Formula, System, Functional, Remark, Result
amorphous SiO2 film surface with an areal OH density of 4.1/nm², "reaction [C2H5O]* + MoCl5 → Cl* + [C2H5O]MoCl4 at a full inhibitor layer of ethanol (bound by EtOH + OH* → C2H5O* + H2O; 3.4 per nm²), 1.45 nm² periodic slab model", r2SCAN+rVV10, one patch of a glass that a learned potential made; the slab has a lower form, q_Bader of the reacting Si atom at the transition state 3.27 e; q_Bader of the reacting O atom at the transition state -1.05 e; q_Bader of the reacting Mo atom at the transition state 2.21 e; q_Bader of the reacting Cl atom at the transition state -0.66 e
a-Si3N4 slab terminated by NH2 (4.3 nm⁻²) and NH (4.3 nm⁻²), "reaction Mo(NtBu)2(NMe2)2 → MoC12H30N4* (in which the surface's N-Si bond parts; Mo(NtBu)2(NMe2)2 = bis(tert-butylimido)bis(dimethylamido)molybdenum), 2.33 nm² periodic slab model", r2SCAN+rVV10, one patch of a glass that a learned potential made; the slab has a lower form, q_Bader of the reacting Si atom at the transition state 3.08 e
OH-terminated α-Al2O3(0001) with a bridging-OH coverage of 15.3 per nm², "reaction O-H* + SiPh(OMe)3 → O-SiPh(OMe)2* + MeOH (first ligand exchange), 1.37 nm² simulation cell", r2SCAN+rVV10, -, Bader charge of reacting Si (TS) 3.23 e